When the complex formed by interstitial hydrogen and interstitial hydrogen in baddeleyite-type HfO2 (net spin 1 μB at charge -1 and 0 μB at charge -2, in a metastable form at charge -2) is calculated with HISS (remark: one charge is never the lowest (negative U); the pair isn't bound at some charges; one vibration describes it poorly; the host also self-traps holes; such barriers missed their lab check, and real ones can be far lower), the classical hole capture barrier at charge -2 from the configuration coordinate diagram is 1.21 eV and the Marcus barrier for hole capture in charge state -2 is 0.31 eV.